[HISS] Mo2Ru3Ni [P-6m2, no. 187], +4.5% shear strain between [11-20] and [1-100] (remark: doubtful): shear stress = 4.933 GPa
[DFT-PBEsol] ScGaO3 [P63/mmc, no. 194]: volume per atom = 11.0 Å³/atom
[PBEsol+U] CuAgV2O6 [R3, no. 146]: hole conductivity effective mass (directional harmonic mean) = 2.046 m0
[SevenNet-l3i5 (machine-learned potential)] TaN [I41md], +1.6% biaxial strain in the (001) plane: elastic strain energy = 12.49 meV per atom, average in-plane stress (tensile positive) = 11.24 GPa
[DFT-r2SCAN] Pb5Te3SSe [Cm, no. 8] (remark: doubtful): hole conductivity effective mass (directional harmonic mean) = 0.171 m0
[PBEsol+DMFT] CoPtSe4 [P2/m]: largest local d moment surviving at long times in the paramagnet = 0.054 Bohr magnetons, largest instantaneous d-shell magnetic moment = 1.340 Bohr magnetons, quasiparticle mass enhancement factor m*/m_b = 1.122
[MS-B86bl] Pb4CdS3Se2 [R3m, no. 160] (remark: doubtful): m_e* = 0.17 m0
[DFT-r2SCAN] W2RhCuAl8 [P312, no. 149]: ρ(300 K) = 87.4 μΩ cm
[DFT-PBEsol] Mg3RhCd2 [P4/mmm, no. 123]: volume per atom = 18.2 Å³/atom
[G0W0+BSE] 1:2 ordered perovskite Ba3MgTa2O9: lowest direct exciton binding energy = 0.682 eV, BSE refractive index at 589 nm = 2.162
[DFT-PBEsol] K4AuI2Cl [P2/m]: E_form = -1.30 eV per atom
[rev-vdW-DF2] hexagonal WC, +1.6% uniaxial strain along [0001]: lowest optical-branch frequency at the BZ center (negative for an imaginary mode) = 553.3 cm-1
[DFT-PBEsol] TaP2 [P6/mmm, no. 191]: volume per atom = 14.3 Å³/atom
[r²SCAN+rVV10] alpha-Ti: average DOS within approximately ±0.2 eV of the Fermi level = 0.920 states/eV per atom, Fermi-surface average of v_F = 3.147 10⁵ m/s
[DFT-HSE06] TaIrTiAl [F-43m, no. 216] (remark: not the ground state): volume per atom = 15.6 Å³/atom
[DFT-PBEsol] K2HfH6 [P-62m, no. 189], +1.5% biaxial strain in the (0001) plane: elastic strain energy = 1.525 meV per atom, average in-plane stress (tensile positive) = 1.293 GPa
[DFT (LDA)] ordered Hf0.5Zr1.5Hg [P4mm, no. 99], on the lattice of HfZr3Pt2: average DOS within approximately ±0.2 eV of the Fermi level = 1.041 states/eV per atom
[DFT-HSE06] Zr2TaNbO8F2 [P2, no. 3], +0.75% biaxial strain in the (001) plane: volume per atom = 13.4 Å³/atom
[DFT-r2SCAN] In3GaP4 [P3m1]: volume per atom = 24.4 Å³/atom
[DFT-HSE06] wurtsalt ZnZrN2 [P3m1], at 10 GPa: calculated E_g = 3.17 eV
[DFT-PBEsol] BAl4As4Sb [I-4m2, no. 119], +3% shear strain between [100] and [001]: lowest optical-branch frequency at the BZ center (negative for an imaginary mode) = 52.61 cm-1
[WC] MgGa2Se4 [P-42m, no. 111]: volume per atom = 25.1 Å³/atom
[DFT-r2SCAN] HgZn2SeTe2 [P3m1, no. 156]: E_form = -0.47 eV per atom
[DFT-HSE06] ordered Sn0.375Si0.125Ge0.5 [Amm2, no. 38]: lowest optical-branch frequency at the BZ center (negative for an imaginary mode) = 46.05 cm-1